Ca2Pd5PtAl4 (Cmmm) | PBEsol (remark: doubtful: the cell and its end members may not have kept one structure) | energy of mixing from CaPt3Al2 and CaPd3Al2 in the P6/mmm structure: -4.448 meV/atom